Calculated properties

Task: estimate the ωB97M-V/SMD//B3LYP-D4 result for H3PO4-assisted hydrolysis of the Si–O bond in the silicon oxynitride cluster model Si(NH2)2(OH)-OSiH3 in aqueous solution (microsolvated by 3 extra waters, 1 mol/L etchant, associative route) (remark: this method missed its lab check).
Answer: ΔGRC relative to isolated reactants (T = 25 °C) -3.2 kJ/mol, Gibbs free energy of the first intermediate (adduct) relative to the separated reactants at 25 °C -33.2 kJ/mol, Gibbs energy ΔG of transition state 2 (transfer of hydrogen) relative to the infinitely separated reactants at 25 °C -12.1 kJ/mol, Gibbs free energy change from the separated reactants to the second intermediate, an adduct, at 25 °C -59.1 kJ/mol, ΔG‡ for Si-O bond formation via TS3 measured from the separated reactants at 25 °C -26.0 kJ/mol and ΔG(separated reactants → adduct IM3) at 25 °C -49.9 kJ/mol

Q: What does ωB97M-V//ωB97X-D3(BJ) give for the gas-phase dissociative ionization e⁻ + Ru(allyl)(CO)3 → Ru(allyl)(CO)2 + CO⁺ + 2 e⁻ (remark: not checked against measurements)?
A: The thermochemical threshold at 0 K is 15.21 eV.

Q: What does RPBE//rev-vdW-DF2 give for the reaction NH3* + F* → NH2* + HF* on Rh(111) precovered with 6.0 N per nm² (slab area 1.01 × 10⁻¹⁴ cm² per cell) (remark: the layer has a lower arrangement that the search missed; a lower minimum lies just before the saddle)?
A: The activation energy relative to the separately adsorbed reactants is 0.91 eV.

Task: estimate the a collision-limit estimate on r²SCAN-D4//PBE0-D3(BJ) result for the gas-phase reaction CH3I → CH3 + I (remark: not checked against measurements).
Answer: log₁₀ of the upper-bound high-pressure-limit rate coefficient in s⁻¹ at 200 °C -7.4, log₁₀ of the upper-bound high-pressure-limit rate coefficient in s⁻¹ at 300 °C -3.2 and log₁₀ of the upper-bound high-pressure-limit rate coefficient in s⁻¹ at 400 °C -0.3

Q: What does B2GP-PLYP-D3(BJ)//ωB97X-D3(BJ) give for the gas-phase dissociative ionization e⁻ + NHtBu → NtBu⁺ (rearranged) + H + 2 e⁻ (parent molecule: tert-butylaminyl radical) (remark: not checked against measurements)?
A: The thermochemical threshold at 0 K is 9.58 eV.

Task: estimate the HSE06 result for the (N_O + N_O) complex in InGaZnO4 [P2/m, no. 10] (cation-ordered cell, minimum-energy defect configuration for every charge state) (remark: the pair may not be bound; not checked against measurements).
Answer: lowest diagonal component of the elastic dipole tensor in its principal axes, for charge state -2 and a Fermi level at the valence band edge (positive if it swells the crystal) -1.4 eV, elastic dipole P_mid (intermediate eigenvalue, positive for outward expansion of the crystal), charge -2, EF = VBM 6.5 eV and maximum eigenvalue of the elastic dipole tensor Pij for q = -2 and EF = E_VBM (positive = expansive) 7.1 eV

Task: estimate the rev-vdW-DF2 result for HfCl4 adsorbate on a bare β-Mo2N(001) slab (non-dissociative adsorption, θ = 0.69 nm⁻²) (remark: the same calculation in r2SCAN+rVV10 missed its lab check; the surface is metastable, as it has a lower form).
Answer: adsorption energy (negative if bound) -3.59 eV

Task: estimate the r²SCAN ΔSCF on r²SCAN+rVV10 geometries result for a surface O atom (bonded to 3 Si; 3.7 Å below the adsorbate-free surface's top heavy atom) beside reacted SiPh(OMe)3 (split into C8H11O2Si (on O) and CH3O (on Si)) on dried amorphous SiO2, with strained, exposed Si and 1.4 free OH per nm² (coverage 0.69 per nm²) (remark: its lab check passed, but had no case like this; one small patch, and a learned potential made the glass; the surface is metastable, as it has a lower form; other products may be lower).
Answer: O 1s BE (vs. E_vac of the adsorbate-free surface, one-point calibration to experiment) 539.06 eV, O 1s binding energy shift relative to the substrate peak 0.89 eV, initial-state contribution to the O 1s core-level shift relative to the substrate peak 1.39 eV and final-state term of ΔEB(O 1s) relative to the substrate peak -0.50 eV

Task: estimate the r²SCAN+rVV10 result for the reaction Al-O + NH3 → Al-NH2 + H-O of one molecule with one Al-O bond in Al2O3 (amorphous) (mean value for 3 representative bonds) (remark: barely checked against measurements; a learned potential made the glass; probably about 0.2 eV too low, to judge by coupled cluster on molecules; the search is unsure in glasses with a metal; at some sites the attacked bond doesn't fully break; at some sites a higher saddle may lie on the way).
Answer: reaction barrier measured from the free molecule and the empty glass 2.41 eV

Task: estimate the r²SCAN+rVV10 result for the etch step (*Ge)2(*SiH)SiH + H2O2(g) → (*Ge)(*SiH)SiH(OH) + *Ge(OH) (H2O2 breaking the Si-Ge back bond; Ge in place of two of the site's Si neighbours) on H-terminated Si(100)-(2×1), one H per dimer atom (periodic surface cell, 1.18 nm² in area).
Answer: product-state length of the new Si-O bond 1.64 Å and product-state length of the new Ge-O bond 1.83 Å

Task: estimate the r²SCAN+rVV10 result for the reaction O-H* + Mo(NtBu)2(NMe2)2 → O-Mo(NtBu)(NHtBu)(NMe2)2* (Mo(NtBu)2(NMe2)2 = bis(tert-butylimido)bis(dimethylamido)molybdenum) on (0001) surface of β-Si3N4 with 6.0 OH and 6.0 NH groups per square nanometre (1.50 nm² of surface per supercell) (remark: the slab has a lower form).
Answer: H-N distance of the bond formed in the reaction, in the product geometry 1.02 Å and Mo-O distance of the bond formed in the reaction, in the product geometry 2.13 Å

Task: estimate the PBEsol at r²SCAN's lattice result for the (H_i + Ga_In) complex in bixbyite In2O3 (charge +1, C1 symmetry, local vibrational mode: the 3rd highest of 4, a bend or wag of H across its bond to O).
Answer: harmonic vibrational frequency 914 cm-1

Task: estimate the r²SCAN+rVV10 result for Sm-doped polar orthorhombic Hf0.5Zr0.5O2 (Pca2₁) with Sm on 6.25% of cation sites and charge-compensating vacancies on 1.56% of O sites (stress-free, Hf15Zr15Sm2O63 SQS supercell, one configuration) (remark: not checked against measurements).
Answer: mean optical dielectric constant 4.85

Task: estimate the ωB97M-V without VV10//ωB97X-D3(BJ) result for gaseous InMe(tBu) (name: (tert-butyl)(methyl)indium) (remark: not checked against measurements).
Answer: mean electronic polarisability at zero frequency 17.8 Å3

Q: What does B2GP-PLYP-D3(BJ)//ωB97X-D3(BJ) give for the gas-phase dissociative electron attachment e⁻ + AlH2(OtBu) → AlH(OtBu)⁻ + H (remark: not checked against measurements)?
A: The thermochemical threshold at 0 K is 2.48 eV.

Q: What does r²SCAN+rVV10 with PBEsol's Born charges and ε∞ give for perovskite-type BaSnO3 ((111) film at 0% biaxial strain, space group Pm-3m, pseudocubic axes a ≤ b ≤ c, single domain at 0 K and fixed strain) (remark: not checked against measurements)?
A: The minimum principal static relative permittivity is 18.2, the second-largest eigenvalue of the total (electronic + ionic) dielectric tensor is 18.4 and the largest eigenvalue of the static dielectric tensor is 18.4.

Q: What does r²SCAN+rVV10 give for PH3 on clean NiSi(010) (Pnma setting, b the shortest axis) (non-dissociative adsorption, θ = 0.89 nm⁻²) (remark: the thin slab distorts; the surface is metastable, as it has a lower form; at best metastable, as a reacted form is lower in r2SCAN+rVV10)?
A: The E_def,surf is 0.13 eV, the adsorbate preparation energy is 0.04 eV, the E_int between the deformed adsorbate and surface is -1.45 eV, the Ec^nl contribution to E_ads is -0.20 eV, the zero-point energy change upon adsorption (ΔZPE) is 0.09 eV and the highest harmonic wavenumber of the adsorbate is 2422 cm-1.

Q: What does HSE06 give for the rutile SnO2 (102)[010] symmetric tilt grain boundary (remark: not checked against measurements)?
A: The work of separation, W_sep is 2.26 J m-2.

Q: What does RPBE//rev-vdW-DF2 give for adsorbed AlH2F on Al/Ir-terminated IrAl(110) (remark: the same calculation in rev-vdW-DF2 missed its lab check; a bond is so stretched that an adsorbate may be little more than its pieces)?
A: The adsorption energy E_ads (negative = bound) is -3.08 eV and the E_form (ref. Al(s), HF(g), H2(g)) is -3.50 eV.

Q: What does ωB97M-V/SMD//B3LYP-D4 give for the fourth transition state in the aqueous cleavage of the Si-O bond of Si(CH(CH3)2)(OH)2-OSiH3 (a cluster model of a low-k film or a silane's monolayer) by HF with H3O⁺ (3 further explicit waters, etchant at 1 mol/L, its parts already together, associative path; at this point: Si-O breaks)?
A: The WBI of the Si–O bond to the leaving group is 0.19, the net atomic charge of the silicon centre from intrinsic atomic orbitals is 1.83 e and the partial charge on the leaving oxygen from intrinsic atomic orbital analysis is -0.86 e.

Q: What does r²SCAN+rVV10//rev-vdW-DF2 give for cyclo[CH2CH2CH2CHCH]* on Si-terminated hexagonal MoSi2(10-11) (remark: the same calculation in rev-vdW-DF2 missed its lab check on binding energies)?
A: The harmonic Gibbs free energy of adsorption at 10 Pa and 200 °C is -0.28 eV, the harmonic Gibbs free energy of adsorption at 10 Pa and 300 °C is 0.00 eV and the harmonic Gibbs free energy of adsorption at 10 Pa and 400 °C is 0.28 eV.

Q: What does r²SCAN+rVV10 give for a slab model of the orthorhombic Pca21 Hf0.5Zr0.5O2 (101) surface (free-standing, 16 cation layers) (clean slab, c as the polar axis, Hf layers alternating with Zr layers) (remark: not checked against measurements; it may have no barrier to the lower form; only metastable)?
A: The layer-resolved ECoN, cation layer 1 from the positive (P+) polar surface is 5.2, the layer-resolved ECoN, cation layer 2 from the positive (P+) polar surface is 6.6, the layer-resolved ECoN, cation layer 3 from the positive (P+) polar surface is 6.6, the layer-resolved ECoN, cation layer 4 from the positive (P+) polar surface is 6.6, the layer-resolved ECoN, cation layer 5 from the positive (P+) polar surface is 6.6 and the layer-resolved ECoN, cation layer 6 from the positive (P+) polar surface is 6.5.

Q: What does r2SCAN give for an O atom (bonded to 3 Ga; 2.70 Å from the defect) at an O vacancy holding one H (charge -1; as H on metal; the missing O was bonded to 3 Ga; nearest metals Ga at 1.4 Å, Ga at 1.6 Å, Ga at 2.2 Å, Ga at 3.4 Å and Zn at 3.4 Å) in amorphous oxide of Ga and Zn in the atomic ratio 2:1 (remark: such values missed their lab check; a learned potential made the glass; metals trap two of the electrons, and in HSE06 such forms are almost never as stable as charge +1)?
A: The ¹⁷O quadrupole coupling C_Q (eQV_zz/h) is 4.93 MHz and the asymmetry parameter η of the electric field gradient tensor is 0.50.

Q: What does PBE0-D3(BJ) give for the gas-phase reaction Al(N(CH3)2)2(dmap) → Al(CH3NCH2CH(CH3)O)(N(CH3)2)2 + CH3 (dmap: 1-dimethylamino-2-propoxide) (remark: not checked against measurements)?
A: The ΔrH(298 K) is 294.0 kJ/mol and the reaction entropy at 298 K and 1 bar is 184 J/(mol K).